Computed values

DFT (r2SCAN) gives the (3 1 0) facet of Fe4Ir (space group I4/m, No. 87) a work function of 4.89 eV.

r2SCANh gives Ni3AlO6 (space group R3, No. 146) a ΔE_f of -1.67 eV atom⁻¹.

DFT (r2SCAN) predicts that the (1 0 1) facet of Ti4CO (space group Imma, No. 74) has a specific surface energy of 2.05 J/m^2.

DFT (r2SCAN) predicts that the (1 1 1) facet of CaNi4O6 (space group Cmcm, No. 63) has a DFT-r2SCAN H2O adsorption energy of -1.07 eV, a DFT-r2SCAN NH3 adsorption energy of -1.28 eV and a r2SCAN adsorption energy difference (H2O minus NH3) of 0.207 eV.

r2SCAN+U gives V3Si2O8 (space group Pc, No. 7) a magnetization M of 0.00 μB/atom.

DFT (r2SCAN) gives the (1 0 1) facet of Y2Rh2Zn (space group Immm, No. 71) a specific surface energy of 1.45 J/m^2.

r2SCAN+rVV10 gives the (1 0 0) facet of In31TcTe16S32 (space group P1, No. 1) (remark: may be polar) a specific surface energy of 0.53 J/m^2.

DFT (r2SCAN) predicts that Mn5Al (space group P2/m) has a ρ of 5.86 g/cc, an E_compound − E_competing phases of 29 meV atom⁻¹, a crystal binding energy relative to isolated atoms of 3.38 eV atom⁻¹ and an electronic density of states at the Fermi level N(E_F) of 0.48 per eV per atom.